Simulation summary

Cd6SSe4Te [P1]
functional: DFT (LDA)
calculated widest gap near the Fermi level: 0.301 eV
calculated gap between filled and empty levels: 0.301 eV

In₃Al₃P₂As₄ [C222, orthorhombic]
functional: hybrid DFT (HSE06)
calculated widest gap near the Fermi level: 1.918 eV
calculated gap between filled and empty levels: 1.918 eV

Pb₆SnS₃Se₄ [P1, triclinic], neutral vacancy on the Pb sublattice (site 2 of 6), supercell size: 28 atoms
functional: hybrid DFT (HSE06)
calculated widest gap near the Fermi level: 0.784 eV
calculated gap between filled and empty levels: 0.784 eV

Zn₇S₂Te₅ [R3m, rhombohedral]
functional: hybrid DFT (HSE06)
calculated widest gap near the Fermi level: 1.269 eV
calculated gap between filled and empty levels: 1.269 eV